DFT results

orthorhombic ZnAgAuHf (space group Imm2) / GGA-PBEsol / near-Fermi-level density of states (DOS, window half-width ≈ 0.4 eV): 0.379 states/eV per atom
tetragonal Pd2NbTi3 (space group P4/mmm) / WC+SOC / near-Fermi-level density of states (DOS, window half-width ≈ 0.4 eV): 1.275 states/eV per atom
tetragonal GaCoFe4 (space group P4/mmm) / PBEsol+SOC / near-Fermi-level density of states (DOS, window half-width ≈ 0.4 eV): 0.839 states/eV per atom / largest on-site spin moment: 2.632 μ_B / magnitude of the largest atomic orbital magnetic moment: 0.077 μ_B
rock-salt AlSb (space group Fm-3m) / HSE03 / near-Fermi-level density of states (DOS, window half-width ≈ 0.4 eV): 0.451 states/eV per atom / ω_max(Γ) of the simulation cell: 210.2 cm-1
tetragonal Pd4PtNiMg6 (space group I4/mmm), +1.6% uniaxial strain along [001], other dimensions held / rMS-RPBEl / near-Fermi-level density of states (DOS, window half-width ≈ 0.4 eV): 0.295 states/eV per atom
tetragonal Sn4Ge (space group I4/m) / HSE (remark: doubtful: a reported test of magnetic order or of stability may not show what is said of it) / near-Fermi-level density of states (DOS, window half-width ≈ 0.4 eV): 0.506 states/eV per atom / ω_max(Γ) of the simulation cell: 114.1 cm-1
orthorhombic AgPtC4N4 (space group Cmcm) / DFT-LDA / near-Fermi-level density of states (DOS, window half-width ≈ 0.4 eV): 0.288 states/eV per atom
Nb3VAu3 (space group P-6m2) / DFT-LDA (remark: not the ground state) / near-Fermi-level density of states (DOS, window half-width ≈ 0.4 eV): 1.079 states/eV per atom / spin polarization near EF: 5.90 % / largest on-site spin moment: 1.594 μ_B
cubic CuO (space group Fm-3m) / r2SCAN+rVV10 / near-Fermi-level density of states (DOS, window half-width ≈ 0.4 eV): 0.716 states/eV per atom
monoclinic Au4SrBa (space group C2/m) / HISS / near-Fermi-level density of states (DOS, window half-width ≈ 0.4 eV): 0.305 states/eV per atom
cubic BiCo4In4Sb3 (space group P-43m), +2% uniaxial strain along [110] / GGA-PBEsol / near-Fermi-level density of states (DOS, window half-width ≈ 0.4 eV): 0.754 states/eV per atom / energy difference ΔE with respect to the unstrained lattice: 2.487 meV/atom / uniaxial stress (+ tensile, − compressive): 2.055 GPa
Au3Cu (space group Pm-3m) / MS0 / near-Fermi-level density of states (DOS, window half-width ≈ 0.4 eV): 0.262 states/eV per atom
Ti4PtCu (space group Cmmm) / BEEF-vdW / near-Fermi-level density of states (DOS, window half-width ≈ 0.4 eV): 0.882 states/eV per atom
tetragonal Pd4NiCoFe2P4 (space group I-42m), +2.25% shear strain between [100] and [001] / HSE / near-Fermi-level density of states (DOS, window half-width ≈ 0.4 eV): 0.225 states/eV per atom / energy difference ΔE with respect to the unstrained lattice: 1.072 meV/atom / shearing stress (τ): 1.264 GPa
tetragonal GaIn3Sc4Sr4 (space group I4mm), +1% uniaxial strain along [110] / DFT-LDA / near-Fermi-level density of states (DOS, window half-width ≈ 0.4 eV): 0.795 states/eV per atom
orthorhombic InAl2Co4Ge (space group Pmmm) / r²SCAN / near-Fermi-level density of states (DOS, window half-width ≈ 0.4 eV): 0.401 states/eV per atom / spin polarization near EF: 15.91 % / ω_max(Γ) of the simulation cell: 327.1 cm-1 / largest on-site spin moment: 0.909 μ_B / enthalpy of mixing ΔH_mix from the Pmmm end members Co4Al3Ge and Co4In3Ge: 40.40 meV/atom